{"formula": "Ni3Zn2Al", "sg": "P4/mmm, No. 123", "xc": "r2SCAN", "resistivity–mean free path product along the worst axis [×10⁻¹⁶ Ω m²]": 11.2}
{"formula": "SrAu2Ga5", "sg": "C2/m, No. 12", "xc": "r2SCAN", "resistivity–mean free path product along the worst axis [×10⁻¹⁶ Ω m²]": 19.4}
{"formula": "CaNiCu2", "sg": "R-3m, No. 166", "xc": "r2SCAN", "resistivity–mean free path product along the worst axis [×10⁻¹⁶ Ω m²]": 15.5}
{"formula": "Sr2Pd4PtSb3", "sg": "P-4m2", "xc": "r2SCAN", "resistivity–mean free path product along the worst axis [×10⁻¹⁶ Ω m²]": 32.1}